Calculated properties

monoclinic HfO2 [P21/c], Nb on Hf's site, charge 0, spin 1/2, about C1 symmetry, nucleus: Hf with 7 O at 2.05 to 2.25 Å, 3.45 Å from the atom with the most spin
functional: DFT-HSE06
remark: hardly checked against measurements for such a metal; the isotropic part lacks core polarization
¹⁷⁷Hf HFC principal value Aii (lowest in magnitude): 5.17 MHz
¹⁷⁷Hf HFC principal value Aii (second largest in magnitude): 5.49 MHz
largest-magnitude principal value of the ¹⁷⁷Hf hyperfine tensor: 5.75 MHz